Simulation summary

In7GaP2As6 in Pmm2, neutral As vacancy (site 3 of 4), 32-atom cell, from the pure elements by PET-OMat-S (machine-learned potential) -> formation energy 2.17 eV